Q: What does PBEsol+D3(BJ) give for P_{O} in CuBiO2 (copper bismuth oxide) [Immm] (site fraction 1/16) (remark: doubtful: the moment doesn't fit the electron count, so bands are partly filled on this k-mesh)?
A: The cell spin magnetic moment is 0.760 Bohr magnetons and the largest atomic spin magnetic moment is 0.135 Bohr magnetons.

Task: estimate the r2SCAN result for v_{Cr}^{×} in FrK2CrO4 (francium potassium chromium oxide) [I-42m] (32-atom host supercell).
Answer: cell spin magnetic moment 2 Bohr magnetons and largest atomic spin magnetic moment 0.393 Bohr magnetons

Task: estimate the r2SCAN+D3(BJ)-ATM result for Cd substituting for Al in InAlTe3 [Cc] (1 in 6).
Answer: cell spin magnetic moment 0.930 Bohr magnetons and largest atomic spin magnetic moment 0.234 Bohr magnetons

Task: estimate the PBEsol result for H_{O} (site 1 of 6) in TaNbO5 (tantalum niobium oxide) [C2] (site fraction 1/20) (remark: doubtful: the moment doesn't fit the electron count, so bands are partly filled on this k-mesh).
Answer: cell spin magnetic moment 0.678 Bohr magnetons and largest atomic spin magnetic moment 0.143 Bohr magnetons